{"compound": "diffusion of Ru through the fcc Ir lattice", "method": "PBEsol", "remark": "the same calculation in r2SCAN missed its lab check; not relaxed in its magnetic state", "relative stability of the Ru_Ir–V_Ir pair (energy above the most stable Ru state there) [eV]": 1.90}